Computed values

Task: estimate the HSE06 ΔSCF on r2SCAN+rVV10 geometries result for a surface O atom (bonded to Si, and to Sn of the adsorbate; 0.4 Å below the adsorbate-free surface's top heavy atom; one of 3 alike) beside the adsorbed product of the step O-H* + (O)2Sn(NMe2)2* → (O)3Sn(NMe2)* + HNMe2 (earlier: Sn(NMe2)4 binds at O-H and loses NMe2 as HNMe2, then the grafted group loses NMe2 as HNMe2 to another O-H) on a-SiO2 (4.1 OH/nm²) (adsorbed at a surface density of 0.69 × 10¹⁴ per cm²) (remark: its lab check passed, but had no case like this; one small patch, and a learned potential made the glass; the surface is metastable, as it has a lower form; the product may have lower forms).
Answer: O 1s binding energy (referenced to the vacuum level of the adsorbate-free surface, calibrated to one measured line) 537.40 eV and O 1s chemical shift referenced to the substrate's own O 1s line -0.77 eV

Task: estimate the r2SCAN ΔSCF on r2SCAN+rVV10 geometries result for a surface O atom (bonded to 2 H and Hf; donating an H bond to Cl; 0.4 Å above the adsorbate-free surface's top heavy atom) beside intact adsorbed TaCl5 on hydroxylated monoclinic HfO2(-111), with 2.3 terminal OH and 2.3 bridging OH per nm² (coverage 0.76 per nm²) (remark: its lab check passed, but had no case like this; a bond of the surface opens).
Answer: O 1s binding energy (referenced to the vacuum level of the adsorbate-free surface, calibrated to one measured line) 538.86 eV, O 1s chemical shift referenced to the substrate's own O 1s line 3.66 eV, initial-state contribution to the O 1s core-level shift relative to the substrate peak 1.66 eV and final-state contribution to the O 1s core-level shift relative to the substrate peak 2.00 eV

Task: estimate the PBEsol ΔSCF on r2SCAN+rVV10 geometries result for a surface O atom (bonded to H and Al, and to Ge of the adsorbate; 0.1 Å below the adsorbate-free surface's top heavy atom) beside intact adsorbed GeCl4 on a-Al2O3 (7.2 OH/nm²) (adsorbed at a surface density of 0.90 × 10¹⁴ per cm²) (remark: its lab check passed, but had no case like this; one small patch, and a learned potential made the glass; the surface is metastable, as it has a lower form; a bond of the surface opens).
Answer: O 1s binding energy (referenced to the vacuum level of the adsorbate-free surface, calibrated to one measured line) 537.59 eV and O 1s chemical shift referenced to the substrate's own O 1s line 1.55 eV